First-principles data

Ag₃AuMg₄ in Im3̄m, No. 229; r²SCAN; a-axis lattice constant: 6.584 Å; D_calc: 7.188 g/cm³; average nearest-neighbour interatomic distance: 2.851 Å; minimum first-shell coordination distance d_min of Mg: 2.851 Å; maximum first-shell Mg–neighbour separation r_max: 2.851 Å